compound, case, method, remark, ¹⁷O isotropic hyperfine coupling constant [MHz], anisotropic ¹⁷O hyperfine coupling constant b (A∥ = a + 2b) [MHz], oxygen-17 quadrupole coupling constant (QCC) [MHz], ηQ, atomic spin population (Voronoi partitioning) [electrons], p-projected spin magnetization within the atom's PAW sphere [electrons]
ferroelectric orthorhombic hafnium dioxide, "(Zr_{Hf} + V_{O}) complex, charge -1, spin 1/2, on the O site with 4 Hf at a mean 2.18 Å, about C1 symmetry, nucleus: O with 3 Hf at 2.11 to 2.22 Å and 1 Zr at 2.16 Å, 2.16 Å from the atom with the most spin", hybrid DFT (HSE06), the electron may be partly the host's own, -3.30, -2.64, -1.42, 0.53, 0.041, 0.004